{"formula": "Ga2AlAs3", "sg": "No. 156", "case": "neutral As_i, supercell of 24 atoms", "xc": "LDA", "remark": "doubtful: the moment doesn't fit the electron count, so bands are partly filled on this k-mesh", "total spin magnetic moment of the cell [Bohr magnetons]": 0.527, "max. atomic spin moment ms [Bohr magnetons]": 0.116}
{"formula": "Mg3ZnO4", "sg": "No. 166", "case": "neutral V_Zn, supercell of 32 atoms", "xc": "PBEsol", "total spin magnetic moment of the cell [Bohr magnetons]": 2, "max. atomic spin moment ms [Bohr magnetons]": 0.201}
{"formula": "beta-InSe", "sg": "P63/mmc", "case": "Sb substituting for Se, 1 in 16", "xc": "PBEsol+D3(BJ)", "remark": "doubtful: the moment doesn't fit the electron count, so bands are partly filled on this k-mesh", "total spin magnetic moment of the cell [Bohr magnetons]": 0.572, "max. atomic spin moment ms [Bohr magnetons]": 0.054}
{"formula": "Zn3SSe2", "sg": "No. 186", "case": "neutral V_Zn (next to 3 S and 1 Se), supercell of 36 atoms", "xc": "PBE+D3(BJ)", "remark": "doubtful", "total spin magnetic moment of the cell [Bohr magnetons]": 0.478, "max. atomic spin moment ms [Bohr magnetons]": 0.087}
{"formula": "CdZnS2", "sg": "No. 156", "case": "Au_Cd (site 1 of 2), doped with 25% gold", "xc": "PBEsol", "remark": "doubtful", "total spin magnetic moment of the cell [Bohr magnetons]": 0.102, "max. atomic spin moment ms [Bohr magnetons]": 0.042}
{"formula": "wurtzite GaN", "sg": "P63mc", "case": "Pb substituting for Ga, 1 in 18", "xc": "PBEsol", "total spin magnetic moment of the cell [Bohr magnetons]": 0.926, "max. atomic spin moment ms [Bohr magnetons]": 0.160}
{"formula": "GeSi5N8", "sg": "No. 82", "case": "C_N (next to 1 Ge and 2 Si), on 1 of 16 sublattice sites", "xc": "PBEsol", "total spin magnetic moment of the cell [Bohr magnetons]": 0.999, "max. atomic spin moment ms [Bohr magnetons]": 0.348}
{"formula": "sulvanite-type Cu3TaS4", "case": "Co_Cu, on 1 of 12 sublattice sites", "xc": "PBEsol", "total spin magnetic moment of the cell [Bohr magnetons]": 2, "max. atomic spin moment ms [Bohr magnetons]": 1.553}
{"formula": "beta-Si3N4", "sg": "P63/m", "case": "C substituting for N (site 1 of 2), 1 in 16", "xc": "LDA", "remark": "doubtful: the moment doesn't fit the electron count, so bands are partly filled on this k-mesh", "total spin magnetic moment of the cell [Bohr magnetons]": 0.500, "max. atomic spin moment ms [Bohr magnetons]": 0.260}
{"formula": "Sr2H2ClBr", "sg": "No. 99", "case": "neutral V_H, supercell of 24 atoms", "xc": "PBE+D3", "total spin magnetic moment of the cell [Bohr magnetons]": 0.999, "max. atomic spin moment ms [Bohr magnetons]": 0.054}
{"formula": "cubic CaF2", "case": "neutral H_i, supercell of 24 atoms", "xc": "PBEsol", "total spin magnetic moment of the cell [Bohr magnetons]": 1, "max. atomic spin moment ms [Bohr magnetons]": 0.699}
{"formula": "Cd6S5Se", "sg": "No. 156", "case": "P_Se, on 1 of 4 sublattice sites", "xc": "r²SCAN+D3(BJ)-ATM", "remark": "doubtful: the moment doesn't fit the electron count, so bands are partly filled on this k-mesh", "total spin magnetic moment of the cell [Bohr magnetons]": 0.778, "max. atomic spin moment ms [Bohr magnetons]": 0.240}
{"formula": "coesite (SiO2)", "sg": "No. 15", "case": "Ag_Si (site 1 of 2), on 1 of 8 sublattice sites", "xc": "rSCAN", "total spin magnetic moment of the cell [Bohr magnetons]": 1, "max. atomic spin moment ms [Bohr magnetons]": 0.399}
{"formula": "Ge7Si5", "sg": "No. 156", "case": "P_Si (site 4 of 5), on 1 of 15 sublattice sites", "xc": "HSE03", "remark": "doubtful", "total spin magnetic moment of the cell [Bohr magnetons]": 0.999}
{"formula": "cubic BaF2", "sg": "No. 225", "case": "La_Ba, on 1 of 8 sublattice sites", "xc": "r²SCAN", "remark": "doubtful", "total spin magnetic moment of the cell [Bohr magnetons]": 0.111, "max. atomic spin moment ms [Bohr magnetons]": 0.004}
{"formula": "GeSi3O8", "sg": "Cmmm", "case": "N substituting for O (site 3 of 3), 6.25% N", "xc": "PBEsol", "total spin magnetic moment of the cell [Bohr magnetons]": 0.999, "max. atomic spin moment ms [Bohr magnetons]": 0.549}